Computed values

crystal; functional; valence band offset E_v(film) − E_v(substrate) [eV]; conduction band offset E_c(film) − E_c(substrate) [eV]
orthorhombic Pb₂OClF(001)/cubic PbS(100), lattice match 2; r2SCAN+rVV10 with HSE06 band edges; -2.42; 0.469
cubic AgBr(110)/tetragonal SnO₂(110), lattice match 3; r2SCAN+rVV10 with HSE06 band edges; 2.42; 1.51